Crystal & Case & Functional & Remark & Thermodynamically stable charge state over the entire 4H-SiC band gap [e] \\
\hline
V_O near the SiO$_{2}$/4H-SiC(11$\bar{2}$0) interface & 4.4 Å into the amorphous SiO2 from interface 1, at a site bonded to 2 Si & TASK & one site in one model; shallow levels aren't counted & 0.00 \\